Calculated properties

amorphous InGaZnO4 (cooled at 270 K/ps), O atom (neighbours Ga at 1.82 Å (which has 4 O), In at 2.14 Å (5 O), In at 2.20 Å (6 O)), defect-free, quenched sample 4 / HSE06 ΔSCF on r2SCAN geometries (remark: not checked against measurements; a learned potential made the glass) / core-level O 1s binding-energy shift (relative to its element's mean in the defect-free film): -0.44 eV